Calculated properties

formula & system & theory & remark & molecular adsorption energy (negative if bound) [eV] \\
\hline
m-HfO$_2$($\bar{1}$11) with surface chlorine in both bridging (6.9 nm⁻²) and terminal (2.3 nm⁻²) positions & aniline adsorbed, in-plane cell area 1.31 nm² & rev-vdW-DF2//r2SCAN+rVV10 & not checked against measurements; includes the strain of a crowded layer & -0.60 \\
clean TiN(100) surface & MoO2Cl2 adsorbed on a full inhibitor layer of octylphosphonic acid (bound by OctPO3H2 → PC8H18O3* + ½ H2; 5.0 per nm²), in-plane cell area 1.78 nm² & rev-vdW-DF2//r2SCAN+rVV10 & not checked against measurements & -0.32 \\
bare tungsten(110) & Hf(NO3)4 adsorbed on a full inhibitor layer of aniline (bound by aniline → C6H6N* + ½ H2; 2.7 per nm²), in-plane cell area 1.48 nm² & optB88-vdW//r2SCAN+rVV10 & not checked against measurements; the adsorbed precursor is ionized, so this holds only at about one per cell & -1.43 \\
amorphous SiO$_2$ with 4.1 OH/nm² & bis(cyclopentadienyl)dihydridomolybdenum adsorbed on a full inhibitor layer of acetic acid (bound by AcOH + OH* → C2H3O2* + H2O; 3.4 per nm²), less one molecule per cell,, in-plane cell area 1.45 nm² & optB88-vdW//r2SCAN+rVV10 & not checked against measurements; one patch of a glass that a learned potential made; the slab has a lower form & -0.85 \\
bare ruthenium(0001) & trihydrido(trimethylamine)aluminium adsorbed on a full inhibitor layer of (dimethylamino)trimethylsilane (bound by SiMe3(NMe2) → SiC5H14N* + ½ H2; 1.9 per nm²), less one molecule per cell,, in-plane cell area 1.57 nm² & optB88-vdW//r2SCAN+rVV10 & not checked against measurements & -3.42 \\
amorphous Al$_2$O$_3$ with 7.2 OH/nm² & bis(acetylacetonato)dicarbonylruthenium adsorbed, in-plane cell area 2.22 nm² & HSE06-D3(BJ)//r2SCAN+rVV10 & not checked against measurements; one patch of a glass that a learned potential made; the slab has a lower form & -1.58 \\
bare copper(111) & HfCl4 adsorbed on a full inhibitor layer of pinacolborane (bound by HBpin → BC6H12O2* + ½ H2; 2.7 per nm²), less one molecule per cell,, in-plane cell area 1.48 nm² & r2SCAN+rVV10 & not checked against measurements; the inhibitors move aside, over an unknown barrier & -1.62 \\